First-principles data

Task: estimate the HSE12 result for the (010) surface of SrHN (Pnma) (5.8 Å film).
Answer: electron affinity (EA) 1.5 eV

Task: estimate the DFT (LDA) result for a (100)-oriented surface of Cs2TiBr5I (I4mm) (slab thickness = 15.3 Å).
Answer: electron affinity (EA) 5.1 eV

Q: What does DFT-r2SCAN give for a (001)-oriented surface of roterbärite (CuPdBiSe3) (slab thickness = 13.3 Å)?
A: The electron affinity (EA) is 4.6 eV.

Task: estimate the r²SCAN+SOC result for a (100)-oriented surface of RuSnSe (P21/c) (slab thickness = 11.8 Å).
Answer: electron affinity (EA) 3.9 eV

Q: What does HSE12s give for the (010) surface of La2ZnIrO6 (P21/c) (5.7 Å film) (remark: doubtful: this k-mesh is coarse for a metal)?
A: The electron affinity (EA) is 3.6 eV.

Q: What does DFT-r2SCAN give for a (100)-oriented surface of CsAg3Se2 (C2/m) (slab thickness = 15.2 Å)?
A: The electron affinity (EA) is 3.4 eV.

Q: What does sX-LDA give for a (11-20)-oriented surface of ordered SrAuP0.5As0.5 (P-6m2) (slab thickness = 6.6 Å)?
A: The electron affinity (EA) is 4.1 eV.

Task: estimate the HISS result for a (010) film of barium magnesium tetrafluoride (thickness ≈ 7 Å).
Answer: electron affinity (EA) 1.0 eV

Task: estimate the SCAN result for a (110)-oriented surface of B2NP (Pmc21) (slab thickness = 5.0 Å).
Answer: electron affinity (EA) 3.0 eV

Q: What does HISS give for a (10-11)-oriented surface of Sn3As2S6 (P-3) (slab thickness = 8.8 Å)?
A: The electron affinity (EA) is 3.3 eV.

Task: estimate the rVV10 result for a sheet of ordered In0.75Ga0.25Te0.5Se0.5 (Pm) (2 ML).
Answer: electron affinity (EA) 4.9 eV

Q: What does DFT-PBEsol give for a (0001)-oriented surface of potassium calcium bromide (R-3) (slab thickness = 14.3 Å)?
A: The electron affinity (EA) is 3.1 eV.

Task: estimate the DFT-r2SCAN result for a (010)-oriented surface of BaPdCl4 (Pbcn) (slab thickness = 6.2 Å).
Answer: electron affinity (EA) 4.3 eV

Task: estimate the rMGGAC result for a (100)-oriented surface of AgIBr2 (C2/m) (slab thickness = 11.0 Å).
Answer: electron affinity (EA) 4.8 eV

Task: estimate the DFT-PBEsol result for a (11-20)-oriented surface of ordered Sn0.2Ge0.8Se0.8Te0.2 (R3m) (slab thickness = 8.0 Å).
Answer: electron affinity (EA) 4.2 eV

Q: What does DFT (LDA) give for a (110)-oriented surface of In2Te (C2/m) (slab thickness = 8.2 Å)?
A: The electron affinity (EA) is 4.5 eV.

Task: estimate the HISS result for a neutral Cl vacancy in a sheet of cobaltic chloride (32 atoms/cell) (remark: doubtful).
Answer: electron affinity (EA) 7.2 eV

Q: What does HISS+SOC give for a (11-20)-oriented surface of tungsten dinitride (P6422) (slab thickness = 6.8 Å)?
A: The electron affinity (EA) is 5.6 eV.

Q: What does WC give for a (010)-oriented surface of InAl2Sb3 (Cc) (slab thickness = 13.3 Å)?
A: The electron affinity (EA) is 4.0 eV.

Q: What does DFT-HSE06 give for a (11-20)-oriented surface of ordered Cd0.8Zn0.2S0.2Se0.8 (R3m) (slab thickness = 6.3 Å)?
A: The electron affinity (EA) is 3.8 eV.

Task: estimate the DFT-HSE06 result for a (100) film of ordered Cd0.6Zn0.4S (~8 Å slab cut parallel to {110} of the cubic parent structure, with Te occupying the outermost S sites).
Answer: electron affinity (EA) 3.3 eV

Q: What does DFT-r2SCAN give for the (001) surface of NdSF (P4/nmm) (13.6 Å film) (remark: doubtful: the cell isn't fully relaxed)?
A: The electron affinity (EA) is 5.5 eV.

Task: estimate the rMS-RPBEl result for a (100)-oriented surface of LiMgBN2 (I-4m2) (slab thickness = 15.1 Å).
Answer: electron affinity (EA) 1.7 eV

Q: What does HSEsol give for a (010)-oriented surface of Hg3S2Te (Cc) (slab thickness = 6.5 Å)?
A: The electron affinity (EA) is 4.2 eV.

Task: estimate the DFT-HSE06 result for a (110)-oriented surface of Ag2PdSnF8 (P-1) (slab thickness = 7.5 Å).
Answer: electron affinity (EA) 4.8 eV

Task: estimate the DFT-HSE06 result for a (110)-oriented surface of cadmium monoxide (I4/m) (slab thickness = 12.8 Å).
Answer: electron affinity (EA) 4.4 eV

Task: estimate the HSE12 result for a sheet of PdGeS3 (Cmc21) (2 ML).
Answer: electron affinity (EA) 4.4 eV

Task: estimate the DFT-PBEsol result for a (11-20) film of gadolinium(III) oxide (thickness of about 7 Å, with substitution of the outermost Gd by La).
Answer: electron affinity (EA) 1.1 eV

Task: estimate the HSE06+D3 result for a sheet of HfPt2S6 (R-3) (3 layers).
Answer: electron affinity (EA) 4.4 eV

Q: What does DFT-r2SCAN give for a sheet of WMoVSe6?
A: The electron affinity (EA) is 5.2 eV.

Q: What does vdW-DF-cx give for a (100)-oriented surface of Y2VAsO8 (I-4m2) (slab thickness = 7.1 Å)?
A: The electron affinity (EA) is 4.0 eV.

Task: estimate the DFT-r2SCAN result for a (100)-oriented surface of CdZn2O3 (I-4m2) (slab thickness = 8.3 Å).
Answer: electron affinity (EA) 4.8 eV